Crystal & Symmetry & Method & Result \\
\hline
TiNb14V & P4/mmm & r2SCAN & 3d-projected local density of states at the Fermi level per eV per titanium atom 2.01; 4d-projected local density of states at the Fermi level per eV per niobium atom 1.06; 3d-projected local density of states at the Fermi level per eV per vanadium atom 0.80 \\
RuSi & Pnma, No. 62 & r2SCAN & 4d-projected local density of states at the Fermi level per eV per ruthenium atom 1.02; 3p-projected local density of states at the Fermi level per eV per silicon atom 0.19 \\